Simulation summary

[HSE06-D3(BJ)//r2SCAN+rVV10] Ge(111):Cl (1 Cl per top Ge), etch step F(g) → F (on the site's own Ge), with none of the surface's bonds parted (the first reaction of F• near the Ge-Ge back bond of (*Ge)3GeCl), 1.25 nm² surface cell (remark: not checked against measurements; a state is metallic, and so sensitive to the k-mesh; its electronic state is in doubt): reaction energy ΔE_r (product relative to isolated reactants) = -2.11 eV
[r2SCAN+rVV10//rev-vdW-DF2] surface step CH₃OH* → CH₃* + OH* on aluminum/copper-terminated η2-CuAl(001), cell axes b < c < a (remark: not checked against measurements): energy of reaction with all species adsorbed separately = -1.59 eV
[r2SCAN on r2SCAN+rVV10 geometries] amorphous Al2SiO5, reaction Al-O + NH3 → Al-NH2 + H-O of one molecule with one Al-O bond, at one 1.8 Å bond picked as typical, with the attacked Al bonded to 4 O, and the leaving O to 3 Al at angles of 123° and 127° to the bond (remark: the same calculation in r2SCAN+rVV10 missed its lab check on reaction energies; a learned potential made the glass; other bonds change too; the search is unsure in glasses with a metal; the attacked bond doesn't fully break): E(product) − E(empty glass) − E(free molecule) = 2.60 eV
[rev-vdW-DF2] decomposition of surface-bound CH₃N(C)CH₂CNC to surface-bound CH₃N(C)CHCNC and hydrogen adatom on Co(0001) (remark: not checked against measurements): energy of reaction with all species adsorbed separately = -0.19 eV
[r2SCAN+rVV10] amorphous Si3N4 with 4.3 NH2 and 4.3 NH per nm², etch step (*N)SiF3 + HCl(g) → *NH + SiClF3(g) (HCl breaking the last Si-N back bond; once the site has reacted with 2 HF; the site also has a dative bond to *NH2), at the Si that starts bonded to F at 1.61, F at 1.61, F at 1.63, N at 1.73 and N at 2.15 Å, whose 1.73 Å bond breaks, 1.16 nm² cell (remark: not checked against measurements; its edge-sharing tetrahedra may be unusually reactive; one patch of a glass that a learned potential made; one site of one small amorphous model; the surface is metastable, as it has a lower form): ΔE (separated reactants → separated products) = 0.06 eV
[rev-vdW-DF2] reaction SiH* → H* + Si* on Si-terminated Mo3Si(110) precovered with 14.8 Si per nm², surface cell area 1.35 nm² (remark: not checked against measurements; an adsorbed state may be short-lived; the surface itself rearranges; the layer has a lower arrangement that the search missed): energy of reaction with all species adsorbed separately = -0.06 eV
[rev-vdW-DF2 on r2SCAN+rVV10 geometries] Y₂O₃ glass, reaction Y-O + HBr → Y-Br + H-O of one molecule with one Y-O bond, averaged over 3 representative bonds (remark: the same calculation in r2SCAN+rVV10 missed its lab check on reaction energies; a learned potential made the glass; the search is unsure in glasses with a metal; at some sites the attacked bond doesn't fully break): E(product) − E(empty glass) − E(free molecule) = -0.10 eV
[rev-vdW-DF2 on r2SCAN+rVV10 geometries] Hf₂Si₂O₅N₂ glass, reaction Hf-O + HBr → Hf-Br + H-O of one molecule with one Hf-O bond, at one 2.02 Å bond picked for a low transition state, with the attacked Hf bonded to 3 O and 2 N, and the leaving O to 1 Si and 1 Hf at an angle of 104° to the bond (remark: the same calculation in r2SCAN+rVV10 missed its lab check on reaction energies; a learned potential made the glass; the search is unsure in glasses with a metal; the attacked bond doesn't fully break): E(product) − E(empty glass) − E(free molecule) = 0.29 eV